Computed values

DFT-PBEsol run on wurtzite AlN co-doped with Mg (25% of cation sites) and Hf (25% of cation sites), zero pressure, one Al24Mg12Hf12N48 SQS (remark: the same calculation in r2SCAN+rVV10 missed its lab check) finished: kt2 (electromechanical coupling) = 39.3 %
r2SCAN+rVV10 run on wurtzite GaN with Zn on 25% of the cation sites and Hf on 25% of the cation sites, stress-free, one quasi-random Ga24Zn12Hf12N48 cell (remark: not checked against measurements) finished: kt2 (electromechanical coupling) = 17.9 %
DFT (LDA) run on wurtzite AlN co-doped with Mg (8.33% of cation sites) and Ge (8.33% of cation sites), zero pressure, one Al40Mg4Ge4N48 SQS (remark: the same calculation in r2SCAN+rVV10 missed its lab check) finished: kt2 (electromechanical coupling) = 7.8 %
DFT-PBEsol run on wurtzite AlN co-doped with Zn (6.25% of cation sites) and W (2.08% of cation sites), zero pressure, one Al44Zn3WN48 SQS (remark: the same calculation in r2SCAN+rVV10 missed its lab check) finished: kt2 (electromechanical coupling) = 7.9 %
DFT-PBEsol run on wurtzite GaN co-doped with Zn (4.17% of cation sites) and Hf (4.17% of cation sites), zero pressure, one Ga44Zn2Hf2N48 SQS (remark: not checked against measurements) finished: kt2 (electromechanical coupling) = 1.9 %
r2SCAN+rVV10 run on wurtzite GaN with Be on 8.33% of the cation sites and Sn on 8.33% of the cation sites, stress-free, one quasi-random Ga40Be4Sn4N48 cell (remark: not checked against measurements) finished: kt2 (electromechanical coupling) = 1.7 %
DFT-PBEsol run on Ga-doped wurtzite AlN with Ga on 8.33% of cation sites, zero pressure, one Al44Ga4N48 SQS (remark: the same calculation in r2SCAN+rVV10 missed its lab check) finished: kt2 (electromechanical coupling) = 6.6 %
r2SCAN+rVV10 run on wurtzite Al0.67Sc0.33N co-doped with Zn (8.33% of cation sites) and Hf (8.33% of cation sites), zero pressure, one Al24Sc16Hf4Zn4N48 SQS (remark: this method missed its lab check; functionals disagree widely) finished: kt2 (electromechanical coupling) = 30.5 %
DFT-HSE06 run on Dy-doped wurtzite AlN with Dy on 33.3% of cation sites, zero pressure, one Al32Dy16N48 SQS (remark: the same calculation in r2SCAN+rVV10 missed its lab check) finished: kt2 (electromechanical coupling) = 12.3 %
r2SCAN+rVV10 run on wurtzite ZnO co-doped with Li (16.7% of cation sites) and Al (16.7% of cation sites), zero pressure, one Zn32Li8Al8O48 SQS (remark: not checked against measurements) finished: kt2 (electromechanical coupling) = 10.6 %
DFT-HSE06 run on wurtzite GaN co-doped with Be (16.7% of cation sites) and Sn (16.7% of cation sites), zero pressure, one Ga32Be8Sn8N48 SQS (remark: not checked against measurements) finished: kt2 (electromechanical coupling) = 1.9 %
DFT-PBEsol run on zirconium-doped wurtzite GaN (6.25% of the cation sites) with 2.08% compensating cation vacancies, zero pressure, one Ga44Zr3N48 SQS (remark: not checked against measurements) finished: kt2 (electromechanical coupling) = 2.2 %